Computed values

With rev-vdW-DF2, we obtain for β-MoB (Cmcm) (+3.6% biaxial strain in the (100) plane) a near-Fermi-level density of states (DOS, window half-width ≈ 0.2 eV) of 0.490 states/eV per atom, an avg. Fermi velocity v_F of 5.582 10⁵ m/s, a strain energy per atom of 46.66 meV atom⁻¹ and a direction-averaged in-plane stress σ_ip (positive for tension) of 18.91 GPa.